amorphous In-Ga-Zn-O (In:Ga:Zn = 1:2:1), 12 O atoms (those within 4 Å of the defect) at interstitial H (charge -1; as H on metal; nearest metals Ga at 1.7 Å, In at 2.1 Å, In at 2.4 Å, Zn at 2.8 Å and In at 3.0 Å) by r²SCAN (remark: not checked against measurements; a learned potential made the glass; usually not the lowest form at this charge; includes a lasting rearrangement of the glass; without the cell's charged background, about 0.2 eV higher per unit of positive charge) => mean initial-state ΔEB(O 1s) relative to the same atoms with no defect -0.16 eV
atomic H adsorbed on Si(100)-(2×1), with one OH and one H on each dimer, and every OH on the same side of the row, 0.85 adsorbates per nm² by r2SCAN+rVV10 (remark: a bond of the surface opens; some Bader basins are ill defined) => net charge of the adsorbed species by Bader partitioning -0.67 e
gaseous Ti2(OiPr)4Cl4 in the saturated vapor over solid Ti2(OiPr)4Cl4, crystalline molecular solid, P21/c symmetry, primitive-cell Z = 2 by r2SCAN+rVV10//rev-vdW-DF2 (remark: the same calculation in rev-vdW-DF2 missed its lab check on differences between like compounds; melting and decomposition are ignored; a very soft mode may overstate the entropy and pressure) => equilibrium mole fraction at the temperature corresponding to a vapor pressure of 1 mmHg 1.7e-05
gaseous TiCl(OH), name: chloro(hydroxo)titanium by ωB97M-V//ωB97X-D3(BJ) => lowest-energy spin multiplicity 3
4H-CSi, N–vacancy complex (N_C–V_Si), 4H polytype, charge 0, spin 3/2, on the hexagonal site of C and the quasi-cubic site of Si, about Cs symmetry, nucleus: Si with 4 C at 1.85 to 1.89 Å, 1.85 Å from the atom with the most spin, mean of 4 alike by DD-PBE0 on HSE06 geometries (remark: a state with opposed spins is lower; not HSE06's ground state; the isotropic part lacks core polarization) => ²⁹Si a_iso 9.96 MHz, anisotropic ²⁹Si hyperfine constant b (A∥ = a + 2b) 0.23 MHz
AlN(0001) with 3/4 ML NH₂ and 1/4 ML NH₃ on the top-layer Al atoms, reaction N-H* + Ru(acac)3 → N-Ru(acac)2* + Hacac (Ru(acac)3 = tris(acetylacetonato)ruthenium), 1.00 nm² supercell by r2SCAN+rVV10 (remark: crowded by its periodic images; the polar slab has an unscreened field) => H–O separation at the saddle point for the bond that forms 1.05 Å, Ru–N separation at the saddle point for the bond that forms 2.05 Å, dTS(N–H) of the bond cleaved in the reaction 1.66 Å, Ru-O interatomic distance at the TS geometry (shorter of two bonds broken in the reaction) 2.15 Å, ruthenium–oxygen distance in the transition state for the longer of the two such bonds broken in the reaction 3.89 Å, TS imaginary frequency (lower bound) 51 cm-1
OH-terminated wurtzite ZnO(0001) (5.6 bridging OH nm⁻²), gain peak (mostly the antisymmetric deformation of CH3 bonded to Si) in the infrared difference spectrum (after less before, reacting groups only, field normal to the surface, 20 cm-1 line width) of the step O-H* + SiMe3(NMe2) → O-SiMe3* + HNMe2, cell area 1.1 nm² by r2SCAN+rVV10 (remark: such values missed their lab check in r2SCAN+rVV10; the slab has an unscreened polarization field; the product may have lower forms) => vibrational frequency in the harmonic approximation 1463 cm-1
3C-SiC (F-43m) with Bi on 1.56% of the C sites (7.6×10²⁰ cm⁻³), periodic array of neutral dopants, at the undoped r2SCAN lattice, no spin-orbit coupling by r²SCAN (remark: not checked against measurements) => shift of the conduction band minimum on doping, referenced to the host atomic cores -0.084 eV, spectral weight retained by the conduction band edge 97 %, Bi-projected weight of the conduction-band edge 2.0 %
Cu [Fm-3m], unsupported 0.62-nm-thick nanosheet with (111) faces, made, 3 atomic layers thick, top surface covered by an ordered oxygen overlayer at 9 atoms nm⁻² by RPBE on rescaled r2SCAN geometries (remark: this method missed its lab check on elements' work functions) => mean work function φ (upper and lower surfaces) 5.60 eV
electron-impact ion-pair formation from gas-phase Co(CO)₂(NO)(N₂) yielding Co(CO)₂(N₂)⁺ and NO⁻ by B2GP-PLYP-D3(BJ)//ωB97X-D3(BJ) (remark: not checked against measurements) => thermochemical onset at 0 K 8.34 eV
wurtzite GaN [P63mc], F on N's site, charge +1, spin 1/2, about Cs symmetry, nucleus: Ga with 3 N at 1.90 to 1.91 Å and 1 F at 2.07 Å, 3.44 Å from the atom with the most spin, mean of 2 alike by DD-PBE0 on HSE06 geometries (remark: this charge is never the stable one) => ⁶⁹Ga nuclear quadrupole coupling eQV_zz/h 75.1 MHz, Voronoi atomic spin population ρ 0.037 electrons
a-Si₃N₄ surface bearing 4.3 NH₂ groups and 4.3 NH groups per nm², reaction [C6H5S]* + Ru(tmm)(CO)3 → [C6H5S]Ru(tmm)(CO)2* + CO (Ru(tmm)(CO)3 = tricarbonyl(trimethylenemethane)ruthenium) at a full inhibitor layer of benzenethiol (bound by PhSH + NH2* → C6H5S* + NH3; 3.4 per nm²), 1.16 nm² supercell by rev-vdW-DF2//r2SCAN+rVV10 (remark: not checked against measurements; its edge-sharing tetrahedra may be unusually reactive; one patch of a glass that a learned potential made; the slab has a lower form) => ΔE_rxn (separated reactants → adsorbed products) 2.24 eV, reaction energy from the separated reactants to the separated products 2.25 eV
N on O's site in a stack of monoclinic HfO2(010) between TiN(001) electrodes with 7.5 more O per nm², 1.5 Å from the electrode's outer plane at interface 1, at a site bonded to 1 Hf + 1 Ti, 9.4×10¹³ per cm² by PBEsol (remark: one site in one model) => electrons donated by the defect to the electrode (Bader) -0.40, Bader charge on N -1.36 e
amorphous In-Ga-Zn-O (In:Ga:Zn = 1:1:4), Zn atom (bonded to 3 O and 1 H; to 4 O without the defect; 1.77 Å from the defect) at an O vacancy holding one H (charge +1; as H on metal; the missing O was bonded to 1 In, 1 Ga and 2 Zn; nearest metals Ga at 1.9 Å, Zn at 2.0 Å, In at 2.5 Å, Zn at 2.6 Å and Zn at 3.3 Å) by LAK on r2SCAN geometries (remark: such values missed their lab check; a learned potential made the glass) => ⁶⁷Zn NMR quadrupolar coupling parameter C_Q 19.6 MHz
step Si₂H₆* + Cl* → SiH₃SiH₂* + HCl* on the Si-terminated (111) facet of the C54 phase of TiSi₂ by r2SCAN+rVV10//rev-vdW-DF2 (remark: the same calculation in rev-vdW-DF2 missed its lab check; only an estimate, as no saddle converged) => activation barrier from reactants adsorbed at infinite separation 1.15 eV
gas-phase dissociation BMe(NMe2)2⁺ → B(NMe2)2 + CH3⁺ by ωB97M-V//ωB97X-D3(BJ) (remark: not checked against measurements) => fragmentation energy at 0 K 6.57 eV
Rh [Fm-3m], migration of a substitutional Al impurity atom into a neighboring V_Rh, hop length 2.69 Å, hop vector (0, 0.5, 0.5) in units of the lattice vectors a, b, c by r2SCAN + a wind-force scattering model (remark: this method missed its lab check; its sign is often wrong in transition metals) => wind effective valence times resistivity, K, with the current parallel to the atomic jump (negative sign for a wind force along the electron flow) 50 μΩ·cm
HfO2/SiO2 on Si(110), Si dangling bond (backed by three Si, a centre of the Pb family) near the interface, 0.8 Å into the Si from interface 1, the upper (110) face of Si against SiO2 by HISS (remark: one site in one model; the same calculation in HSE06 failed its lab check) => U_eff (q = 0) 0.99 eV
organosilicate glass (SiCOH) with one methyl group to each Si (modelled as Si22C22O33H66), one Xe atom, at one cell's lowest site, centred 2.68 Å from the nearest atom of the undisturbed glass, closest contact Xe to H 3.07 Å by PBE0-D3(BJ) on r2SCAN+rVV10 geometries (remark: not checked against measurements; the glass is a bond-switching model) => solution energy E_sol (gas-phase reference, negative = bound) -0.31 eV
SiTi [Pnma], diffusion of interstitial F, along the [010] axis of maximum diffusivity by r2SCAN + harmonic transition-state theory (remark: not checked against measurements; most of the impurity would be trapped at vacancies, so a measured diffusivity would be lower) => log10 diffusivity (m²/s, T = 100 °C) -17.1, log10 diffusivity (m²/s, T = 400 °C) -12.3, log10 diffusivity (m²/s, T = 800 °C) -10.1, activation energy for diffusion from the Arrhenius slope at 400 °C 0.79 eV, log₁₀[D₀/(m² s⁻¹)] at 400 °C -6.3
CPbSc₃ [Pm-3m], geometry optimized at the r²SCAN level by LAK => ρ₀λ product (constant mean free path approximation) 19.9 ×10⁻¹⁶ Ω m²
MoSi₂ [I4/mmm], unsupported nanowire of diameter 1.26 nm with its axis along [100], made, 30-atom Mo₁₀Si₂₀ repeat unit by PBEsol on rescaled r2SCAN geometries (remark: this method missed its lab check on elements' work functions) => work function 4.65 eV
the reaction SiH3F* → SiH3* + F* on Si-terminated CoSi2(111) by rev-vdW-DF2 (remark: this method missed its lab check) => activation energy (Ea) relative to the adsorbed reactant state 0.80 eV, ETS relative to the gas-phase reactant 0.55 eV
short-circuited capacitor of tetragonal P4mm PbTiO₃(001) with TiN(001) electrodes, 16 cation planes thick, ending in TiO2 below and PbO above, rock-salt TiN strained to fit the film, abrupt single-domain model by LDA on r2SCAN+rVV10 geometries (remark: not checked against measurements; the electrode is strained by up to 8.1%; sensitive to the k-mesh; carriers spilled into the film in r2SCAN+rVV10, so barriers and fields reflect a pinned band edge, not the interface) => ΔΦBn (mean of top and bottom interfaces, up minus down polarization) 0.09 eV